DFT results

crystal & space group & case & theory & remark & result \\
\hline
InRb$_{2}$CsBrCl$_{3}$ & No. 6 & - & HSE06 & - & computed band gap 4.3 eV \\
LiAg$_{2}$AsTe$_{2}$Se$_{2}$ & No. 5 & - & r²SCAN & doubtful: the gap is so narrow that the bands may be inverted & hole effective mass (harmonic mean over directions) 0.253 m₀ \\
Zn$_{3}$BeTe$_{4}$ & No. 215 & (111)-plane biaxial strain: +1.5%, cell clamped out of plane & Hartree-Fock & - & computed band gap 8.1 eV \\
Al$_{4}$NbLa & No. 216 & - & PBEsol & - & lowest zone-centre optic mode frequency (negative when imaginary) 86.75 cm⁻¹ \\